CdIn2GeAs4 (space group No. 121) / r2SCAN+rVV10 / crystallographic density D_x 5.59 g/cm^3 / formation energy ΔE_cp relative to the most competing phases 6 meV/atom / E_coh 3.11 eV per atom
Al11O15N (space group No. 1) / r²SCAN / volume 9.2 Å3/atom
Ba4TiO6 (space group No. 167) / r²SCAN / bulk elastic modulus 84 GPa
Rh4Zn3Ge (space group No. 123) / r²SCAN / bulk elastic modulus 205 GPa
CaHg2Bi (space group No. 139) / r²SCAN / formation energy from the elements -0.45 eV per atom
AgGaAl4S8 (space group No. 111) / r²SCAN / volume 21.7 Å3/atom
Li3Mg8Ag (space group No. 12), (40-1) facet / r²SCAN / E_surf 0.76 J/m²
Nd4N2Cl3 (space group No. 164) / r²SCAN / energy of the first peak relative to the first inflection point 0.7 eV